We ran HSE06 hybrid DFT on YInSc2Te2 in P4mm (remark: without LO-TO splitting) and found that its highest optical phonon frequency at Γ is 271 cm^-1. We ran r2SCAN+rVV10 on MgLuPt2Al2 in P-3m1 (on the lattice of MgLaPt2Al2) and found that its average DOS within approximately ±0.2 eV of the Fermi level is 0.474 states/eV per atom.